Q: What does band alignment (HSE06, as a correction to r²SCAN+rVV10) give for an aluminium monotelluride(20-1) slab [C2/m]?
A: The HSE06 barrier height min(Φe, Φh) from TiO2 (rutile) is -3.22 eV, the hole barrier Φh from rutile TiO2 at the HSE06 level is -3.22 eV and the HSE06 electron injection barrier from rutile TiO2 at the most stable facet is 1.67 eV.